Calculated properties

formula & symmetry & functional & result \\
\hline
CsNa2I3 & P-3m1 & DFT (PBEsol) & bulk modulus 14 GPa \\
GaCuMo$_{4}$ & I422, no. 97 & DFT (PBEsol) & density of states within about 0.2 eV of the Fermi level 0.679 states/eV per atom; shear modulus (Hill average) 78.19 GPa; Young's modulus (Hill average) 210.4 GPa; elastic constant C11 307.6 GPa; elastic constant C12 209.4 GPa; elastic constant C13 162.4 GPa \\